Task: estimate the rev-vdW-DF2 result for the reaction Ti(N(CH3)2)4* + H* → Ti(N(CH3)2)3* + HN(CH3)2* on Si-terminated C54-TiSi2(111) precovered with 13.2 H per nm² (1.82 nm² cell) (remark: the layer has a lower arrangement that the search missed; the surface itself rearranges; the layer rearranges into a lower form than its reference; the search may have missed a lower arrangement of the layer; may include a further rebuilding of the surface).
Answer: stretched Ti-N bond length in the TS geometry (bond breaking) 3.82 angstrom, dTS(N-H), forming bond 1.49 angstrom, TS imaginary mode frequency with a frozen slab (absolute value) 1123 cm-1, Bader charge on the adsorbate in the transition state (net) 0.06 e and ZPE difference between transition state and initial state -0.07 eV